DFT-LDA gives the (100) surface of Ru2CuAl3 (P4/nmm) (6.3 Å film) a DOS within ~0.2 eV of E_F of 0.498 states/eV per atom.
GGA-PBEsol predicts that Ti2IrGe2 (#12) has a DOS within ~0.2 eV of E_F of 0.650 states/eV per atom.
r²SCAN predicts that the ScAl2Si2(0001) surface (#164) (18.5 Å film) has a DOS within ~0.2 eV of E_F of 0.414 states/eV per atom.
GGA-PBEsol gives the Co2ZnSi(110) surface (#123) (3.8 Å film) a DOS within ~0.2 eV of E_F of 1.333 states/eV per atom.
r²SCAN predicts that the (101) surface of CaTaIr (P4/nmm) (15.0 Å film) has a DOS within ~0.2 eV of E_F of 0.788 states/eV per atom.
GGA-PBEsol predicts that the SmCo2Ge2(101) surface (#139) (7.3 Å film) has a DOS within ~0.2 eV of E_F of 2.443 states/eV per atom, a spin polarization ratio near the Fermi energy of 75.66 % and a maximum local spin moment of 5.567 Bohr magnetons.
vdW-DF-C09 predicts that the Pd8Sn(110) surface (#139) (11.7 Å film) has a DOS within ~0.2 eV of E_F of 1.082 states/eV per atom.
r²SCAN gives the ScRh2Si(100) surface (#139) (4.1 Å film) a DOS within ~0.2 eV of E_F of 0.521 states/eV per atom.
PBEsol+SOC gives a slab model of the (100) surface of MgLa2P2 (about 12 Å thick (on the ordered crystal's own axes), with Sc for the outermost La) a DOS within ~0.2 eV of E_F of 0.565 states/eV per atom.
rev-vdW-DF2 gives a slab model of the (001) surface of Ba4InO (about 9 Å thick (on the ordered crystal's own axes), with Sr for the outermost Ba) a DOS within ~0.2 eV of E_F of 0.968 states/eV per atom.
GGA-PBEsol gives the Ti3Sb(101) surface (#140) (9.3 Å film) a DOS within ~0.2 eV of E_F of 1.148 states/eV per atom.
HISS predicts that the (100) surface of CaNiGe (P4/nmm) (12.4 Å film) has a DOS within ~0.2 eV of E_F of 0.444 states/eV per atom.
HSE predicts that the AgCuNiSn(010) surface (#40) (13.4 Å film) has a DOS within ~0.2 eV of E_F of 0.339 states/eV per atom.
r²SCAN+SOC predicts that the (0001) surface of Ni3Sn-type La3Al (P63/mmc) (13.4 Å film) (remark: doubtful) has a DOS within ~0.2 eV of E_F of 1.041 states/eV per atom.
HSE gives the MgRh4Se8(001) surface (#216) (10.4 Å film) a DOS within ~0.2 eV of E_F of 0.424 states/eV per atom.
r²SCAN gives the (100) surface of Au3InAl (P21/m) (10.8 Å film) (remark: doubtful: the cells may differ in a second way, such as a distortion that only some of them made, so their differences needn't come from the stated change) a DOS within ~0.2 eV of E_F of 0.267 states/eV per atom.
rVV10 predicts that a sheet of MnSbTe (P3m1) (2 layers) has a DOS within ~0.2 eV of E_F of 0.541 states/eV per atom, a spin polarization ratio near the Fermi energy of -0.36 % and a maximum local spin moment of 3.047 Bohr magnetons.
HSE predicts that LaAu2ZnAl2 (#164) has a DOS within ~0.2 eV of E_F of 0.414 states/eV per atom.
r²SCAN predicts that Pt3B2 (#167) has a DOS within ~0.2 eV of E_F of 0.125 states/eV per atom.
HSE predicts that UPtSn (#189) has a DOS within ~0.2 eV of E_F of 0.380 states/eV per atom, a spin polarization ratio near the Fermi energy of 62.99 % and a maximum local spin moment of 2.622 Bohr magnetons.
GGA-PBEsol gives B20 CrGe (#198) a DOS within ~0.2 eV of E_F of 0.974 states/eV per atom, a spin polarization ratio near the Fermi energy of 29.05 % and a maximum local spin moment of 0.772 Bohr magnetons.
HSE predicts that the Ti2CuAl4(11-20) surface (#160) (4.2 Å film) (remark: doubtful: the cells may differ in a second way, such as a distortion that only some of them made, so their differences needn't come from the stated change) has a DOS within ~0.2 eV of E_F of 0.545 states/eV per atom.
HSE gives a slab model of the (110) surface of LaCu2 (about 13 Å thick) a DOS within ~0.2 eV of E_F of 0.545 states/eV per atom.
r²SCAN predicts that the (0001) surface of Co3Si2 (P-3m1) (9.3 Å film) has a DOS within ~0.2 eV of E_F of 0.708 states/eV per atom.